DFT results

At the r2SCAN level, monoclinic Ca₃La₃Rh₃PdPt₂ in C2 shows a mean distance from Pt to its 9 nearest neighbours of 2.983 Å and a mean distance from Pd to its 9 nearest neighbours of 2.999 Å. At the PET-OMAD-S (machine-learned potential) level, hexagonal HfWN₂ in P6̄m2 shows a volume of 12 Å³/atom. At the LAK level, cubic TiAuIn in F4̄3m shows a hole mass (harmonic mean over directions) of 0.964 m_e. At the MS-B86bl level, zinc-blende CuO (+2.4% uniaxial strain along [110], other dimensions held) shows a density of states within about 0.2 eV of the Fermi level of 1.231 states/eV per atom, a mean Fermi velocity of 2.695 10⁵ m/s, an energy relative to the unstrained cell of 2.122 meV/atom and a uniaxial stress, positive in tension of 4.172 GPa.